DFT results

- Ba2BiSb2(001) slab (Immm, no. 71), 5.0 Å thick film: DFT-PBEsol work function 1.7 eV
- RhBi, (10-10) thin film, thickness ≈ 7 Å, Mg substituted for the outermost Bi: RPBE work function 3.3 eV
- HfWO4 (P4/mmm), (101) surface, 5.7 Å film: DFT-PBEsol work function 3.8 eV
- monoclinic disilver telluride(010) slab, 8.8 Å thick film: DFT (LDA) (remark: doubtful) work function 4.9 eV
- PbSrNb2O6(100) slab (I-42m, no. 121), 11.5 Å thick film: DFT-r2SCAN work function 3.1 eV
- WC-type NbN (P-6m2), (11-20) surface, 8.9 Å film: DFT-PBEsol work function 4.1 eV; vs observed: NbN (phase not stated): work function = 3.92 eV
- hafnium silicon telluride(100) slab (P4/nmm, no. 129), 5.5 Å thick film: DFT-PBE work function 4.3 eV
- PdNiSi2 (Pmc21), (010) surface, 5.9 Å film: DFT-PBE work function 4.3 eV
- ZrTiSi2, (100) film, about 7 Å thick (on the ordered crystal's own axes), with Ta for the outermost Ti: DFT-r2SCAN work function 3.9 eV
- gallium monotelluride, gallium-site silicon (site 2 of 3) in a sheet, dopant: Si, 8.33%: DFT-PBEsol (remark: doubtful) work function 3.6 eV
- Zr3CN2(010) slab (Immm, no. 71), 9.3 Å thick film: DFT (LDA) work function 2.6 eV
- Z phase (NbCrN), (100) face, 4.5 Å thick film: DFT-PBEsol (remark: doubtful) work function 4.1 eV